Computed values

Compound  Space group  Functional  Result
In4GaBi2  Cmmm  r²SCAN+rVV10  absolute value of eQV_zz/h at the bismuth nucleus 162 MHz; max. NQR freq. (Bi) 25.6 MHz
lithium silver thorium telluride (LiAgThTe₃)  No. 63  r²SCAN+rVV10  E_above_hull 45 meV/atom; cohesive energy of the solid 4.10 eV/atom; density ρ 6.71 g/cm^3; E_form (SOC) -0.988 eV/atom
magnesium iron oxide (Mg₄FeO₅)  No. 2  r²SCAN+U shifted to the HSE06 gap  refractive index extrapolated to infinite wavelength 1.80; ε∞ 3.23; refractive index at a wavelength of 589 nm 1.82; birefringence Δn at long wavelengths 0.026; birefringence at a wavelength of 589 nm 0.032; Abbe's number 40
Cs₂NpO₂(SO₄)₂  No. 14  r²SCAN+U  net magnetization 0.07 μB per atom